Simulation summary

| Compound | Symmetry | Method | Computed electronic band gap [eV] |
|---|---|---|---|
| K3BP2 | #15 | HSE06+D3 | 2.5 |